DFT results

orthorhombic Ag2GeK2Se4 [Fddd, #70] by r2SCAN+rVV10 -> shear modulus 11 GPa, Young's modulus (Y) 30 GPa
cubic Ca3Ge4Ir4 [I-43m, #217] by DFT-r2SCAN -> shear modulus 45 GPa, Young's modulus (Y) 121 GPa
tetragonal Al2Au2Ce [P4/nmm, #129] by DFT-r2SCAN -> shear modulus 41 GPa, Young's modulus (Y) 108 GPa
monoclinic Mg4Mo2O9 [C2/c, #15] by r2SCAN+rVV10 -> shear modulus 72 GPa, Young's modulus (Y) 188 GPa
cubic AlCoMn2 [F-43m, #216] by DFT-r2SCAN -> shear modulus 93 GPa, Young's modulus (Y) 216 GPa
triclinic Nb3Ta8W2 [P-1, #2] by DFT-r2SCAN -> shear modulus 65 GPa, Young's modulus (Y) 177 GPa
triclinic NZnZr6 [P-1, #2] by DFT-r2SCAN -> shear modulus 49 GPa, Young's modulus (Y) 128 GPa
trigonal CrO8Re2 [P-3m1, #164] by DFT-r2SCAN -> shear modulus 20 GPa, Young's modulus (Y) 50 GPa
Zn5TeSe4 [I-4m2] by r2SCAN+rVV10 -> shear modulus 29 GPa, Young's modulus (Y) 75 GPa
CuTe8S7O32 [P1] by DFT-r2SCAN -> shear modulus 12 GPa, Young's modulus (Y) 29 GPa
monoclinic AlAsIn2Se3 [Cm, #8] by r2SCAN+rVV10 -> shear modulus 21 GPa, Young's modulus (Y) 52 GPa
trigonal Hf2IrN2 [P-3m1, #164] by DFT-r2SCAN -> shear modulus 49 GPa, Young's modulus (Y) 135 GPa
BiSbSeBr [R-3m] by r2SCAN+rVV10 -> shear modulus 13 GPa, Young's modulus (Y) 33 GPa
monoclinic Ge5Te6 [C2/m, #12] by r2SCAN+rVV10 -> shear modulus 18 GPa, Young's modulus (Y) 48 GPa
Ca2Pt2Sn3 [Cmcm] by r2SCAN+rVV10 -> shear modulus 36 GPa, Young's modulus (Y) 95 GPa
monoclinic CuNi8O32Rh15 [Cm, #8] by r2SCAN+U -> shear modulus 50 GPa, Young's modulus (Y) 137 GPa